Computed values

formula, space group, case, method, remark, result
"thermal ALD of TiN on N/Ti-terminated TiN(100) from TiCpCl3, then NH3", -, "doses: 10 Pa for 2 s then 100 Pa for 10 s, with 5 s purges", a mean-field microkinetic model on r2SCAN+rVV10//rev-vdW-DF2 (worse than guessing on published processes), "this model missed its lab check; the model lacks some of a nitride's states, so a lack of growth may be false; the model has no sink for the precursor's carbon, so any that stays limits growth; no growth of TiN; that may be false, as this functional puts deposition too far uphill", net N growth per cycle at 100 °C 0.00 atoms/nm²; net Ti growth per cycle at 100 °C 0.00 atoms/nm²; net N growth per cycle at 200 °C 0.00 atoms/nm²; net Ti growth per cycle at 200 °C 0.00 atoms/nm²; net N growth per cycle at 300 °C 0.00 atoms/nm²; net Ti growth per cycle at 300 °C 0.00 atoms/nm²
titanium, "P63/mmc, hexagonal", diffusion of interstitial Rh, RPBE on r2SCAN geometries, not checked against measurements, dissolution energy of Rh at the rate-limiting saddle point (reference: bulk rhodium) 0.89 eV
beta-trisilicon tetranitride, -, "interstitial Na atom, charge +1, defect conc. 1E20 cm-3, w/o free-carrier scattering", HSE06 (partly with r2SCAN force constants) + T-matrix and Boltzmann transport, "the same calculation in r2SCAN missed its lab check on dopants that give free carriers; the defect's scattering is probably a little low; this method makes the pure crystal's conductivity far too high; rough, as an atom is too loosely held to be harmonic", average inverse phonon lifetime due to defects at 2 THz 0.86 ns⁻¹; average inverse phonon lifetime due to defects at 3 THz 13 ns⁻¹; average inverse phonon lifetime due to defects at 4 THz 8.9 ns⁻¹; average inverse phonon lifetime due to defects at 6 THz 28 ns⁻¹; average inverse phonon lifetime due to defects at 8 THz 81 ns⁻¹; average inverse phonon lifetime due to defects at 12 THz 35 ns⁻¹
the reaction Ti(CH3CH(CH3)O)4* → Ti(CH3CH(CH3)O)3(CH3C(CH3)O)* + H* on Si/Ti-terminated Ti5Si3(0001), -, -, rev-vdW-DF2, this method puts whole depositions too far uphill; the program warned about an electronic state, energy of reaction with all species adsorbed separately -0.53 eV
Ge_Cu at the θ-CuAl2(001) (Al-terminated)/bilayer-graphene coincidence interface, -, "lowest-energy configuration, one solute atom per 1.08 nm² of interface, 3:20 surface-cell coincidence, in-plane rotation of 15°, in-plane strains of 3.5% and -0.4% in the graphene", r2SCAN+rVV10, "an idealized interface, with no sites tried inside the graphene", shortest Ge-Al distance from the solute 2.60 angstrom; shortest Ge-Cu distance from the solute 2.66 angstrom; Voronoi cell volume of the Ge solute 17.6 Å³
amorphous In-Ga-Zn oxide (In:Ga:Zn = 2:1:3), -, "In atom (with a share of the trapped electrons; neighbours O at 2.16, 2.17, 2.25, 2.26 and 2.61 Å; nearest metal Zn at 2.62 Å; 2.06 Å from the defect) at an O vacancy (charge 0; the missing O was bonded to 2 In and 1 Zn; nearest metals Zn at 1.3 Å, In at 2.1 Å, In at 2.2 Å, Ga at 2.9 Å and Ga at 3.0 Å)", LAK ΔSCF on r2SCAN geometries, not checked against measurements; a learned potential made the glass, In 3d binding energy relative to the average for indium in the defect-free film -0.61 eV
SiO2 layer on Si0.75Ge0.25(001) strained to match silicon in-plane, -, "Si dangling bond (backed by two Si and one Ge, a centre of the Pb family) with added NH2 near the interface, within Si0.75Ge0.25, 0.9 Å from interface no. 1", r²SCAN, one site in one model; this method missed its lab check, "equilibrium N-H bond length, charge state 0 1.010 angstrom; ν̃_harm(N-H), charge state 0 3568 cm⁻¹; N-H stretch wavenumber with anharmonic correction, charge 0 3422 cm⁻¹; harmonic N-D stretch wavenumber at charge state 0 2607 cm⁻¹; N-D stretch frequency including anharmonicity, defect charge 0 2529 cm⁻¹"
the transition state of the gas-phase oxidative addition Cu(acac) + NH3 → CuH(acac)(NH2), -, triplet path; acac: acetylacetonate, ωB97X-D3(BJ), -, bond-breaking N···H distance 1.38 angstrom; order of the breaking nitrogen-hydrogen bond from Mayer analysis 0.18; Cu-N distance (forming bond) 1.93 angstrom; Mayer bond order (MBO) of the Cu–N bond being formed 0.52; Cu-H distance (forming bond) 1.97 angstrom; Mayer bond order (MBO) of the Cu–H bond being formed 0.65
bilayer of GaSe-type GaInS2 (S-In-Ga-S from the bottom) on GaSe sliding from AbbA BccB to AbbA CaaC stacking, -, "stacking notation starts at the bottom, capitals mark anions, common in-plane lattice imposed on the layers", r2SCAN+rVV10, not checked against measurements, interlayer binding energy (in AbbA CaaC stacking) 15.15 meV/Å²; sliding barrier (out of AbbA CaaC stacking) 15.04 meV per unit cell; sliding barrier per area (out of AbbA CaaC stacking) 1.248 meV/Å²; sliding barrier (out of AbbA BccB stacking) 13.18 meV per unit cell
Al-terminated D023-ZrAl3(110) covered by a CO adlayer, -, lateral cell area: 1.47 nm², optB88-vdW//rev-vdW-DF2, "not checked against measurements; at best metastable in rev-vdW-DF2; a forced packing, past saturation", "average chemisorption or physisorption energy per adsorbate at 14.3 per nm², negative if bound -0.55 eV; average chemisorption or physisorption energy per adsorbate at 16.3 per nm², negative if bound -0.39 eV"
amorphous In-Zn oxide (In:Zn = 1:3), -, "O atom (bonded to 1 In and 3 Zn; 3.48 Å from the defect) at an O vacancy with one H 3.9 Å away (charge -1; as H on metal; the missing O was bonded to 1 In and 3 Zn; the metals nearest to the vacant site are Zn at 1.5 Å, Zn at 1.7 Å, Zn at 1.8 Å, Zn at 2.6 Å and Zn at 2.9 Å)", HSE06 on r2SCAN geometries, "such values missed their lab check; a learned potential made the glass; metals trap two of the electrons, and in HSE06 such forms are almost never as stable as charge +1; the sign means little, as η is near 1", ¹⁷O quadrupolar coupling constant C_Q 2.23 MHz
interstitial H near the interface of SiO2 on the polar faces of GaN, -, "1.5 Å into the amorphous SiO2 from interface 1, the Ga face, (0001), of GaN against SiO2, bonded to 1 O at charge +1, bonded to 1 Ga at charge -1, Fermi level at the VBM of GaN, against H2 molecules", HISS, "one site in one model; the H stays a proton, with its electrons on the stack's own atoms; not checked against measurements", E^f (q = 0) 0.29 eV
4H-carborundum, -, "Mg-for-Si substitution paired with a F-for-C substitution, 4H polytype, charge -1, on the C site with 4 Si at 1.89 Å and the Si site with 4 C at 1.89 to 1.90 Å, atom: C with 3 Si at 1.81 to 1.82 Å and 1 Mg at 2.06 Å, 2.1 Å from the defect", r²SCAN, -, QTAIM atomic charge of C in the ground state -2.75 e; Δq_Bader(C) relative to the pristine bulk -0.02 e
Ir, Fm-3m, "cleavage through a sheet of Zr on Ir sites in the (111) plane, 3.91 Zr per nm² or 1 per 4 primitive cells of the plane, neutral cell, cut between atomic planes 2.22 Å apart, with Zr in the crystal before cleaving", r²SCAN, -, Bader charge on Zr 1.80 e; minimum Zr-Ir distance 2.718 angstrom; expansion perpendicular to the sheet 0.13 angstrom
amorphous In-Ga-Zn oxide (In:Ga:Zn = 1:3:2), -, "O atom (bonded to 1 Ga and 2 Zn; to 2 Ga and 1 Zn without the defect; 2.74 Å from the defect) at an O vacancy holding one H (charge +1; as H on metal; the missing O was bonded to 1 Ga and 3 Zn; nearest metals Zn at 1.9 Å, Zn at 1.9 Å, Ga at 2.4 Å, Zn at 3.0 Å and Ga at 3.4 Å)", r²SCAN, "not checked against measurements; a learned potential made the glass; without the cell's charged background, about 0.2 eV higher per unit of positive charge; with the core hole its sign may differ", "O 1s binding energy shift in the initial-state approximation, relative to the O mean in the pristine film -0.72 eV; O 1s binding energy shift without final-state effects, relative to the same atom in the absence of the defect -0.12 eV"
2H-MoTe2, P63/mmc, Pd on Mo's site, r2SCAN+rVV10, this charge state isn't settled, "dNN(Pd–Te) at q = 0 2.68 angstrom; distance of the Pd atom from the lattice site, charge 0 0.07 angstrom; dNN(Pd–Te) at q = -1 2.67 angstrom; distance of the Pd atom from the lattice site, charge -1 0.10 angstrom; dNN(Pd–Te) at q = -2 2.58 angstrom; distance of the Pd atom from the lattice site, charge -2 0.74 angstrom"
"fluorinated monoclinic HfO2(-111), with 18.3 F per nm²", -, "surface Hf atom (bonded to 5 F and O, and to N of the adsorbate; 0.7 Å below the adsorbate-free surface's top heavy atom) beside intact adsorbed ZrCp(NMe2)3, coverage 0.76 per nm²", PBEsol ΔSCF on r2SCAN+rVV10 geometries, "its lab check passed, but had no case like this; the surface is metastable, as it has a lower form; partly dissociated, with a bond stretched by over 18%; a bond of the surface opens; less sure, as electrons probably drifted into a level that the hole pulls down; less sure for a transition metal in a compound", EB(Hf 4f7/2) − EB(substrate Hf 4f7/2) 1.47 eV
rhombohedral lanthanum aluminum oxide, -, "Pd-for-Al substitution, chemical potentials referenced to the elemental phases", r2SCAN with HSE06 band edges, not checked against measurements, formation energy for EF in the middle of the band gap 8.51 eV; most stable charge state with the Fermi level at midgap 1 e
amorphous In-Ga-Zn oxide (In:Ga:Zn = 1:1:2), -, "Ga atom (bonded to 4 O; 3.34 Å from the defect) (the higher in coupling of 2 such) at an O vacancy (charge +2; the missing O was bonded to 2 In and 1 Ga; nearest metals In at 2.3 Å, In at 2.3 Å, Ga at 3.2 Å, Ga at 3.3 Å and Ga at 3.3 Å)", HSE06 on r2SCAN geometries, such values missed their lab check; a learned potential made the glass; includes a lasting rearrangement of the glass, NQCC C_Q for Ga-71 13.3 MHz
V_O in a-Ga-Zn-O (Ga:Zn = 1:2), -, "Fermi level at the conduction band edge, relative to ½O2", HSE06 (relaxed in HSE06), a learned potential made the glass; not checked against measurements, formation energy spread (1σ) over sites at charge +2 0.61 eV
amorphous InGaO_x (In/Ga = 1/2), -, "Ga atom (bonded to 4 O; 3.72 Å from the defect) at an O vacancy holding two H (charge +2; as one H on metal and a hydroxyl; the missing O was bonded to 3 Ga; nearest metals Ga at 2.0 Å, Ga at 2.1 Å, Ga at 2.3 Å, Ga at 2.8 Å and Ga at 3.1 Å)", LAK on r2SCAN geometries, such values missed their lab check; a learned potential made the glass, NQCC C_Q for Ga-71 -26.5 MHz
bare Ru(0001) slab, -, "C atom (bonded to O and Cr, and to 3 Ru of the surface; one of 3 alike) of intact adsorbed Cr(CO)6, adsorbed at an areal density of 0.99/nm²", r2SCAN ΔSCF on r2SCAN+rVV10 geometries, "its lab check passed, but had no case like this; at best metastable, as a reacted form is lower", "binding energy of the C 1s photoemission line (zero at the Fermi level, calibrated using one measured line) 285.22 eV"
dissociation of adsorbed CH3CH2CH3 into CH3CHCH3* and H* on Al-terminated NiAl(100), -, -, optB88-vdW//rev-vdW-DF2, the same calculation in rev-vdW-DF2 missed its lab check, "forward barrier Ea,fwd, referenced to the adsorbed reactant 0.94 eV; apparent activation barrier, referenced to the gas-phase reactant 0.61 eV"
cobalt monosilicide, "P213, cubic", "sulfur trapped by the cobalt vacancy, S coordinated by 3 Co and 5 Si", r²SCAN, "not checked against measurements; the small cell strains the interstitial, raising its energy", interstitial S–vacancy binding energy without zero-point correction (positive = attractive) 3.18 eV; interstitial S–vacancy binding energy including zero-point energy (positive = attractive) 3.21 eV